aluminium antimonide (AlSb) [Pa-3, No. 205], carriers: holes, per-atom: 0.05 by r²SCAN → r2SCAN superconducting transition temperature at a doping of 0.05 holes per atom 0.0 K, superconducting Tc from an anisotropic r2SCAN calculation at a hole concentration of 0.05 per atom 0.0 K, EPC constant λ at a p-type doping level of 0.05 holes/atom (r2SCAN) 0.21, ω_log (r2SCAN, 0.05 holes/atom) 14.6 meV